Simulation summary

O vacancy with added H and F near the interface of nitrided SiO2 on the polar faces of 4H-SiC, interface 1, 4H-SiC(0001) (Si face) against nitrided a-SiO2, site 0.9 Å into the SiO2 by DFT (r2SCAN) (remark: one site in one model; a metastable level in HSE06; the same calculation in HSE06 missed its lab check) => (+2/+1) charge transition level above the VBM of 4H-SiC 1.11 eV